Task: estimate the r2SCAN meta-GGA result for the O$_\text{C}$ defect in anti-CdI2-type Ta$_2$C (1-in-9 replacement).
Answer: DOS near E$_F$ (about ±0.4 eV) 0.318 states/eV per atom

Q: What does r2SCAN meta-GGA give for the Ga$_\text{Si}$ defect (next to 2 Nb, 6 Si and 4 Ta) in NbTaSi$_2$ [Pmm2] (doped with 25% gallium)?
A: The DOS near E$_F$ (about ±0.4 eV) is 0.370 states/eV per atom.

Task: estimate the WC result for rock salt SnAs.
Answer: DOS near E$_F$ (about ±0.4 eV) 0.381 states/eV per atom

Task: estimate the DFT-LDA result for the Zn$_\text{Cu}$ defect (site 3 of 3) in PtCu$_3$Sn$_4$ [P2/m] (doped with 16.7% zinc).
Answer: DOS near E$_F$ (about ±0.4 eV) 0.393 states/eV per atom

Task: estimate the DFT-LDA result for the Sb$_\text{Si}$ defect (next to 2 Ge, 3 Si and 5 W) in W$_3$Ge$_2$Si$_4$ [C2/m] (1-in-12 replacement).
Answer: DOS near E$_F$ (about ±0.4 eV) 0.213 states/eV per atom

Task: estimate the DFT (PBEsol) result for Ru substituting for Nb in VNbAs2Cl2 [P2/m] (1 in 4).
Answer: DOS near E$_F$ (about ±0.4 eV) 0.471 states/eV per atom, net spin magnetisation per cell 0.000 Bohr magnetons and largest single-site spin moment (m$_{max}$) 0.570 Bohr magnetons

Q: What does GFN1-xTB (tight binding) give for the V$_\text{Si}^{×}$ defect (site 2 of 4) in Si$_4$CGe$_3$ [R3m] (simulation box of 32 atoms)?
A: The DOS near E$_F$ (about ±0.4 eV) is 0.388 states/eV per atom.

Q: What does LAK give for Nb$_{12}$Al$_2$GaSn [Fm-3]?
A: The DOS near E$_F$ (about ±0.4 eV) is 1.139 states/eV per atom.

Q: What does DFT (PBEsol) give for Hf$_2$CN [P4/mmm]?
A: The DOS near E$_F$ (about ±0.4 eV) is 0.211 states/eV per atom.

Task: estimate the DFT (PBE) result for the Mn$_\text{Ti}$ defect in rock salt TiN [Fm-3m] (1-in-16 replacement).
Answer: DOS near E$_F$ (about ±0.4 eV) 0.439 states/eV per atom, spin polarisation of the electronic states near the Fermi level 10.47 %, net spin magnetisation per cell 3.973 Bohr magnetons and largest single-site spin moment (m$_{max}$) 3.598 Bohr magnetons

Task: estimate the optB88-vdW result for fcc Y [Fm-3m].
Answer: DOS near E$_F$ (about ±0.4 eV) 1.587 states/eV per atom

Task: estimate the DFT-LDA result for GaAl$_5$N$_5$P [P3m1].
Answer: DOS near E$_F$ (about ±0.4 eV) 0.086 states/eV per atom

Q: What does DFT (PBE) give for Nb substituting for Ta (4-fold site) in alpha-Ta5Si3 [I4/mcm] (10% Nb)?
A: The DOS near E$_F$ (about ±0.4 eV) is 0.366 states/eV per atom.

Task: estimate the DFT-LDA result for SnSi$_2$Ge$_3$ [P3m1].
Answer: DOS near E$_F$ (about ±0.4 eV) 0.049 states/eV per atom

Q: What does DFT (PBEsol) give for the V$_\text{Ge}^{×}$ defect in GeSi$_4$C [P3m1] (simulation box of 24 atoms)?
A: The DOS near E$_F$ (about ±0.4 eV) is 0.218 states/eV per atom.

Q: What does DFT (PBE) give for HfTa$_2$Ge$_4$Si$_2$ [P2]?
A: The DOS near E$_F$ (about ±0.4 eV) is 0.255 states/eV per atom.

Task: estimate the rev-vdW-DF2 result for ZnGeCSe [R3m].
Answer: DOS near E$_F$ (about ±0.4 eV) 0.057 states/eV per atom

Q: What does DFT (PBEsol) give for LiNbO3-type InFeO$_3$ [R3c] (remark: not the ground state)?
A: The DOS near E$_F$ (about ±0.4 eV) is 0.679 states/eV per atom, the spin polarisation of the electronic states near the Fermi level is -57.62 % and the largest single-site spin moment (m$_{max}$) is 2.711 Bohr magnetons.

Q: What does revPBE+D3(BJ) give for the Ge$_\text{As}$ defect in Li$_2$Mg$_3$As$_2$S [P4/mmm] (1-in-8 replacement)?
A: The DOS near E$_F$ (about ±0.4 eV) is 0.210 states/eV per atom.

Task: estimate the r2SCAN meta-GGA result for the Nb$_\text{S}^{×}$ defect in a sheet of NbS$_2$ (simulation box of 36 atoms).
Answer: DOS near E$_F$ (about ±0.4 eV) 0.567 states/eV per atom

Q: What does DFT (PBEsol) give for HfZr$_3$Ge$_4$Si$_4$ [C222]?
A: The DOS near E$_F$ (about ±0.4 eV) is 0.331 states/eV per atom and the ΔH$_{mix}$ relative to ZrGeSi (F222) and HfGeSi (F222) is -0.393 meV atom⁻¹.

Task: estimate the DFT (PBE) result for CuInSn2O6 [R3].
Answer: DOS near E$_F$ (about ±0.4 eV) 0.161 states/eV per atom

Task: estimate the DFT (PBEsol) result for Zn substituting for Fe (next to 8 Fe) in Fe7Co [Im-3m] (3.57% Zn).
Answer: DOS near E$_F$ (about ±0.4 eV) 0.771 states/eV per atom, spin polarisation of the electronic states near the Fermi level 10.14 %, net spin magnetisation per cell 70.06 Bohr magnetons and largest single-site spin moment (m$_{max}$) 2.470 Bohr magnetons

Q: What does vdW-DF2 give for the O$_\text{N}$ defect in Ti$_2$CN [R-3m] (doped with 14.3% oxygen)?
A: The DOS near E$_F$ (about ±0.4 eV) is 0.351 states/eV per atom.

Q: What does DFT (PBE) give for a 2D form of Nb4SSeTe6?
A: The DOS near E$_F$ (about ±0.4 eV) is 0.717 states/eV per atom.

Task: estimate the WC result for the V$_\text{N}^{×}$ defect in NaLiBa$_6$N$_2$ [P-6m2] (simulation box of 30 atoms).
Answer: DOS near E$_F$ (about ±0.4 eV) 0.786 states/eV per atom

Q: What does r2SCAN meta-GGA give for the Cu$_\text{Pd}$ defect in Lu$_2$Pd$_2$In [P4/mbm] (doped with 25% copper)?
A: The DOS near E$_F$ (about ±0.4 eV) is 0.551 states/eV per atom.

Task: estimate the SCAN result for the P$_\text{Si}$ defect (site 5 of 5) in Sn$_3$Si$_5$ [P3m1] (doped with 5% phosphorus) (remark: doubtful).
Answer: DOS near E$_F$ (about ±0.4 eV) 0.190 states/eV per atom

Task: estimate the WC result for MoTe2 [P21/m].
Answer: DOS near E$_F$ (about ±0.4 eV) 0.374 states/eV per atom

Q: What does DFT-LDA give for SnSi$_4$C$_2$Ge$_3$ [Cm]?
A: The DOS near E$_F$ (about ±0.4 eV) is 0.061 states/eV per atom.

Task: estimate the DFT-LDA result for the Tl$_\text{Pt}^{×}$ defect in PtTl$_2$ [I4/mcm] (simulation box of 24 atoms).
Answer: DOS near E$_F$ (about ±0.4 eV) 0.463 states/eV per atom

Task: estimate the TPSS result for the V$_\text{Mo}^{×}$ defect (next to 5 Ge and 5 Si) in W$_2$Mo$_2$Ge$_3$Si$_5$ [Pm] (simulation box of 24 atoms).
Answer: DOS near E$_F$ (about ±0.4 eV) 0.158 states/eV per atom